Calculated properties

compound, space group, case, method, remark, surface energy [J/m2]
Co4Ni5, I4/mmm, "(001) surface, 6.9 Å film", r²SCAN+rVV10, doubtful: it includes the strain energy of another functional's geometry, 2.85